cubic Mn-Ru-Ni-Al compound MnRuNiAl in F4̄3m, under uniaxial strain of +2.25% in the [001] direction; DFT-r2SCAN (remark: without LO-TO splitting); highest optical phonon frequency at Γ 322 cm-1